DFT results

With rev-vdW-DF2, we obtain for interstitial tungsten within the layer of free-standing single-layer 2H-WSe2 (remark: the same atoms are lower as another defect; not checked against measurements) a formation energy when neutral (from bcc W) of 5.59 eV, a formation energy when neutral (W-rich) of 5.59 eV and a formation energy when neutral (Se-rich) of 7.07 eV.

Calculations on Zr substituting for Mo in free-standing monolayer 2H-MoS2 with r2SCAN+rVV10 (remark: not checked against measurements) yield a formation energy when neutral (from hcp Zr and bcc Mo) of -0.41 eV.

With hybrid DFT (HSE06), we obtain for Mo-site Hf paired with a neighbouring Se vacancy in free-standing ML 2H-MoSe2 (remark: a lower bound, as the guest's own compounds aren't counted; not checked against measurements) a formation energy when neutral (Mo-rich, with Hf from hcp Hf) of 0.97 eV and a formation energy when neutral (Se-rich, with Hf from hcp Hf) of -0.18 eV.

With hybrid DFT (HSE06), we obtain for W on Mo's site in free-standing monolayer 2H-MoTe2 (remark: not checked against measurements) a formation energy when neutral (from bcc W and bcc Mo) of 0.60 eV.

With rev-vdW-DF2, we obtain for single-layer h-BN (no substrate) with C_B next to V_N (remark: a lower bound, as the guest's own compounds aren't counted; not checked against measurements) a formation energy when neutral (B-rich, with C from graphite) of 7.37 eV and a formation energy when neutral (N-rich, with C from graphite) of 7.37 eV.

Calculations on a double S vacancy on adjacent sites, one on each face of the sheet, in unsupported monolayer 1T-PtS2 with hybrid DFT (HSE06) (remark: a hybrid suits the metal reservoir poorly; not checked against measurements) yield a formation energy when neutral (from α-S) of 4.47 eV, a formation energy when neutral (Pt-rich) of 3.03 eV and a formation energy when neutral (S-rich) of 4.47 eV.

Calculations on substitutional defect Ni_Pt in an unsupported 1T-PtSe2 sheet one monolayer thick with r2SCAN+rVV10 (remark: not checked against measurements) yield a formation energy when neutral (from fcc Ni and fcc Pt) of 0.53 eV.

Calculations on substitutional P on the Te site in freestanding GaTe monolayer with hybrid DFT (HSE06) (remark: not checked against measurements) yield a formation energy when neutral (from black P and solid Te) of 1.30 eV.

Calculations on F adsorbed on free-standing monolayer 1T-ZrSe2 with hybrid DFT (HSE06) (remark: depends on the cell's size; not checked against measurements) yield a formation energy when neutral (from F2 gas) of -1.91 eV.

With rev-vdW-DF2, we obtain for a vacancy of In beside a vacancy of Se in free-standing monolayer InSe (remark: not checked against measurements) a formation energy when neutral (from solid In and solid Se) of 3.47 eV, a formation energy when neutral (In-rich) of 2.58 eV and a formation energy when neutral (Se-rich) of 2.58 eV.

Calculations on Os substituting for W in free-standing monolayer 2H-WS2 with hybrid DFT (HSE06) (remark: a hybrid suits the metal reservoir poorly; a lower bound, as the guest's own compounds aren't counted; not checked against measurements) yield a formation energy when neutral (W-rich, with Os from hcp Os) of 3.27 eV and a formation energy when neutral (S-rich, with Os from hcp Os) of 0.53 eV.

With rev-vdW-DF2, we obtain for P on Se's site in free-standing monolayer GaSe (remark: not checked against measurements) a formation energy when neutral (from black P and solid Se) of 1.63 eV.

With hybrid DFT (HSE06), we obtain for S on Ti's site in free-standing monolayer TiS3 (remark: not checked against measurements) a formation energy when neutral (from α-S and hcp Ti) of 6.75 eV, a formation energy when neutral (Ti-rich) of 8.24 eV and a formation energy when neutral (S-rich) of 2.26 eV.

Calculations on substitutional defect Se_S in an unsupported 1T-HfS2 sheet one monolayer thick with hybrid DFT (HSE06) (remark: not checked against measurements) yield a formation energy when neutral (from solid Se and α-S) of 0.34 eV.

With rev-vdW-DF2, we obtain for substitutional defect Pb_Sn in an unsupported 1T-SnS2 sheet one monolayer thick (remark: a lower bound, as the guest's own compounds aren't counted; not checked against measurements) a formation energy when neutral (Sn-rich, with Pb from fcc Pb) of 1.34 eV and a formation energy when neutral (S-rich, with Pb from fcc Pb) of 0.23 eV.

Calculations on a vacancy of Se in free-standing monolayer WSSe (Janus 2H) with hybrid DFT (HSE06) (remark: not checked against measurements) yield a formation energy when neutral (from solid Se) of 2.60 eV.